DFT results

compound	system	theory	remark	result
amorphous In-Ga-Zn-O (In:Ga:Zn = 4:1:1)	O atom (neighbours Ga at 1.91 Å (which has 4 O), Zn at 2.04 Å (4 O), In at 2.14 Å (5 O), In at 2.21 Å (6 O); 3.8 Å from the defect) at an O vacancy (charge +2; the missing O was bonded to 2 In, 1 Ga and 1 Zn; nearest metals Ga at 2.3 Å, In at 2.3 Å, In at 2.5 Å, Zn at 2.7 Å and In at 3.6 Å), 1 eV broadening applied, energy calibrant: measured ZnO peak	r2SCAN with half a core hole	not checked against measurements; a learned potential made the glass; includes a lasting rearrangement of the glass	O K-edge absorption cross section at the 1st of 4 peaks 1.11 Mb; X-ray absorption cross-section σ at the 2nd of 4 O K-edge peaks 1.15 Mb; maximum cross-section of the 3rd of 4 peaks in the O K-edge absorption spectrum 0.79 Mb; maximum cross-section of the 4th of 4 peaks in the O K-edge absorption spectrum 0.56 Mb
isolated system of one neutral rubidium atom and one neutral osmium atom	unrestricted formalism, lowest electronic state obtained	scalar-relativistic r2SCAN	-	⟨S^2⟩ at 0.8 Å separation 0.75; ⟨S^2⟩ at 0.9 Å separation 0.75; ⟨S^2⟩ at 1 Å separation 0.75; ⟨S^2⟩ at 1.1 Å separation 0.75; ⟨S^2⟩ at 1.2 Å separation 0.75; ⟨S^2⟩ at 1.3 Å separation 0.76
bare Co(0001) surface	ordered monolayer of the alcohol C8H18O (R-OH → RO* + ½ H2, R = octyl), coverage 3.81 molecules nm⁻², 1 per surface cell	rev-vdW-DF2	this kind of calculation missed its lab check; such tilts were far too large	chain tilt angle from the surface normal 46 °
rutile TiO2 supercell (8 formula units) containing 1 interstitial H plus 1 Al substituting for Ti	most stable configuration found, (001)-oriented film, +2% in-plane biaxial strain, P1 symmetry	r2SCAN+rVV10	not checked against measurements	mean bond distance around Al 1.926 Å; minimum first-shell bond length R_min of Al 1.886 Å; ECN of Al 5.9; maximum aluminum offset with respect to its site in the ideal structure 0.02 Å; mean bond distance around Ti 1.949 Å; minimum first-shell bond length R_min of Ti 1.805 Å
addition reaction MoO2Cl2 + H2 → MoH(O)(OH)Cl2 in the gas phase	-	ωB97M-V//ωB97X-D3(BJ)	-	quantum tunnelling correction factor at 100 °C from the Eckart model for the highest transition state 20; quantum tunnelling correction factor at 200 °C from the Eckart model for the highest transition state 4.5; quantum tunnelling correction factor at 300 °C from the Eckart model for the highest transition state 2.5; quantum tunnelling correction factor at 400 °C from the Eckart model for the highest transition state 1.9
non-crystalline InGaZnO4	In atom (bonded to 6 O; 2.54 Å from the defect) at interstitial H (charge +1; as a hydroxyl; nearest metals Zn at 2.3 Å, Zn at 2.4 Å, Zn at 2.5 Å, In at 2.5 Å and In at 2.7 Å)	LAK on r2SCAN geometries	such values missed their lab check, which had only other elements; a learned potential made the glass	QCC C_Q for In-115 147 MHz
rutile TiO2 with 1 Ti replaced by P and 1 O by N in a supercell of 8 formula units	space group P1, fully optimized lattice, most stable atomic arrangement found	r2SCAN+rVV10	not checked against measurements	O contribution to the valence band maximum 0.58; N contribution to the valence band maximum 0.32; Ti contribution to the valence band maximum 0.10; fraction of Ti character at the bottom of the conduction band 0.94; fraction of O character at the bottom of the conduction band 0.05
monoclinic hafnium dioxide	substitutional Hg on the Hf site (Hg_Hf), total magnetic moment 1 μB for q = -3 and 0 μB for q = -4, metastable configuration at q = -4	HSE06	one charge is never the lowest (negative U); one vibration describes it poorly; the host also self-traps holes; such barriers missed their lab check, and real ones can be far lower	Eb (Marcus), hole capture, q = -4 1.57 eV